DFT results

Crystal, Functional, Remark, Amorphous limit of thermal conductivity (Cahill–Pohl) at room temperature [W m-1 K-1], High-temperature amorphous limit of thermal conductivity (Cahill–Pohl) [W m-1 K-1], Compressional wave velocity [km s⁻¹], Shear sound velocity [km s⁻¹]
a-Ti₁₆.₃La₆.₉Al₆.₂Nb₅.₂O₆₅.₃, r²SCAN+rVV10, a learned potential made the glass, 1.0, 1.2, 5.65, 2.95